First-principles data

Formula; Symmetry; Case; Method; Remark; Result
Si; -; C–Te complex (C_Si–Te_Si), charge +1, spin 1/2, about C3v symmetry, nucleus: Si with 1 C at 1.92 Å and 3 Si at 2.36 to 2.41 Å, 1.92 Å from the atom with the most spin, mean of 3 alike; HSE; "sensitive to the k-mesh; rough, as it's sensitive to the k-mesh; the isotropic part lacks core polarization"; "²⁹Si a_iso 24.9 MHz; ²⁹Si dipolar hyperfine coupling T (A∥ = a_iso + 2T) 0.65 MHz"
α-cristobalite SiO2(101) slab with single (Q3) silanols at a coverage of 4.9 nm⁻²; -; "O atom (in C4H10InO3; bonded to O and C) of the adsorbed product of the step O-InEt2* + O3 → O-InEt(OOOEt)* (earlier: InEt3 binds at O-H and loses Et as C2H6), θ = 0.61 nm⁻²"; r²SCAN ΔSCF on r²SCAN+rVV10 geometries; "its lab check passed, but had no case like this; the product may have lower forms"; "O 1s binding energy (referenced to the vacuum level of the adsorbate-free surface, calibrated to one measured line) 539.34 eV; O 1s CLS relative to the substrate component 1.36 eV; initial-state term of ΔE_B(O 1s) relative to the substrate line 2.08 eV; relaxation contribution to the O 1s chemical shift with respect to the substrate peak -0.72 eV"
clean (-111)-oriented monoclinic HfO2 surface; -; "surface Hf atom (bonded to 6 O, and to F of the adsorbate; 1.3 Å below the adsorbate-free surface's top heavy atom; one of 2 alike) beside intact adsorbed BF3, θ = 0.76 nm⁻²"; PBEsol ΔSCF on r²SCAN+rVV10 geometries; "its lab check passed, but had no case like this; less sure for a transition metal in a compound"; Hf 4f7/2 CLS relative to the substrate component 0.23 eV
alpha-Al2O3; -; Si–Si complex (Si_Al–Si_Al), charge +1, spin 1/2, about C1 symmetry, nucleus: Si with 3 O at 1.70 to 1.73 Å, part of the defect and with the most spin; DD-PBE0 on HSE06 geometries; "this charge is never the stable one; the isotropic part lacks core polarization"; "²⁹Si a_iso -2417 MHz; ²⁹Si dipolar hyperfine coupling T (A∥ = a_iso + 2T) -51.0 MHz"
reaction MoH2(EtCp)2* → MoH(EtCp)2* + H* on Mo(110) precovered with 9.1 O per nm²; -; simulation cell of 1.75 nm² in the surface plane; optB88-vdW//rev-vdW-DF2; the same calculation in rev-vdW-DF2 missed its lab check on clean surfaces' barriers; "E_a,app (from the gas-phase reactant) -3.10 eV; ΔE_TS relative to the clean surface (gas-phase reference for both) 1.32 eV"
reaction Ru(hfac)2(CO)2* → Ru(hfac)2(CO)* + CO* on Ru(0001) precovered with 5.0 O per nm²; -; 1.59 nm² cell, hfac: hexafluoroacetylacetonate; rev-vdW-DF2; -; "TS Ru···C distance (bond cleavage) 2.53 Å; ν_imag of the transition state (magnitude, slab frozen) 103 cm⁻¹; transition-state net Bader charge of the adsorbate -1.29 e; ΔZPE‡ (forward) -0.01 eV"
clean Rh(111); -; ordered monolayer of the carboxylic acid C12H25NO2 (R-COOH → RCOO* + ½ H2, R = 11-aminoundecyl), packing density 4.6 molecules/nm², 2 per supercell; rev-vdW-DF2; not checked against measurements; "ΔE_rxn per molecule (vs uncoated surface + gas, negative if favourable) -1.79 eV; ΔE_rxn per unit area (vs uncoated surface + gas, negative if exothermic) -8.2 eV/nm²; work function of the bare surface 5.46 eV"
pristine GaN(10-10); -; "surface Ga atom (bonded to 3 N, and to N of the adsorbate; 0.1 Å below the adsorbate-free surface's top heavy atom; one of 2 alike) beside reacted SiH(NMe2)3 (split into C4H13N2Si (on Ga and N) and C2H6N (on Ga)), θ = 1.01 nm⁻²"; r²SCAN ΔSCF on r²SCAN+rVV10 geometries; "its lab check passed, but had no case like this; other products may be lower"; "Ga 2p3/2 CLS relative to the substrate component 0.17 eV; initial-state term of ΔE_B(Ga 2p3/2) relative to the substrate line 0.07 eV; relaxation contribution to the Ga 2p3/2 chemical shift with respect to the substrate peak 0.10 eV"
Rh atom dissolved interstitially in amorphous TeO2; -; charge q = -1, E_F − E_VBM = E_g/2, mean of the per-cell minimum-energy sites; PBEsol on r²SCAN geometries; "not checked against measurements; a learned potential made the glass"; "solution energy relative to bulk Rh 0.96 eV; E_sol (ref. free Rh atom) -5.72 eV"
MoP; No. 187; F bound to the P vacancy, 6 Mo and 1 P around F, counting P vacancy formation relative to pure P, F supplied by HF with loss of H2; PBEsol on rescaled r²SCAN geometries; not checked against measurements; "E_sol (no ZPE) 4.15 eV; dissolution energy with r2SCAN zero-point correction 4.08 eV"
rhombohedral perovskite LaAlO3; -; interstitial N atom (N_i); r²SCAN with HSE06 band edges; "a lower state may be missing; a further charge may be stable"; highest stable defect charge state 3 e
gaseous Pd(OH)(hfac)⁻; -; doublet, anion of: (hexafluoroacetylacetonato)(hydroxo)palladium; ωB97X-D3(BJ); -; "Hirshfeld partial charge on palladium 0.39 e; total Hirshfeld charge on the hydroxido ligand -0.56 e; Hirshfeld charge of the hexafluoroacetylacetonato ligand -0.82 e; net Hirshfeld spin population at the Pd site 0.86; sum of Hirshfeld spin populations on O and H of the hydroxo ligand 0.07; Hirshfeld spin population on the hexafluoroacetylacetonato ligand 0.07"
bare β-Ga2O3(010); -; ordered monolayer of the alcohol C4H10O (R-OH → RO* + H*, R = butyl, H* on a surface anion), packing density 2.91 molecules/nm², 2 per supercell; rev-vdW-DF2; "this kind of calculation missed its lab check; such changes were mostly too negative"; coating-induced vacuum level shift without band bending -1.43 eV
amorphous InGaZnO4 with 6.9 OH/nm²; -; "band of the Hf-O stretch of O bonded to Hf and two Zn (mixed with the symmetric Zn-O stretch of O bonded to Hf and two Zn; one mode per cell) at the reacting site before the step O-H* + O-HfCl3* → (O)2HfCl2* + HCl (earlier: HfCl4 binds at O-H and loses Cl as HCl), lateral cell size 1.2 nm²"; rev-vdW-DF2; "not checked against measurements; one small patch, and a learned potential made the glass"; integrated IR absorption intensity per cell, polarised along the surface normal 84 km/mol
Cu; No. 225; Ta-F complex formed by replacing two Cu atoms with one Ta and one F, 108-site supercell, pair separation 4.44 Å, ideal site separation 4.37 Å, 1 common host neighbor; RPBE on rescaled r²SCAN geometries; "the same calculation in r2SCAN missed its lab check on indium's pairs in Cu and Ag; the interaction reaches far, so further shells and periodic images may matter"; E_bind (> 0 attractive, < 0 repulsive) 0.076 eV
hydrolytic breaking of the Si-Si bond by aqueous acid (H3O⁺) in silicon modeled as the cluster SiH(OH)2-SiH3; -; plus 3 explicit H2O, etchant conc. 1 M, proceeding associatively on a path other than the lowest found; ωB97M-V/C-PCM//B3LYP-D4; "this method missed its lab check; probably too high, as the hydronium must stay beside the bond"; overall free-energy barrier ΔG‡ (25 °C, largest climb from the reactants or any earlier minimum) 172.6 kJ mol⁻¹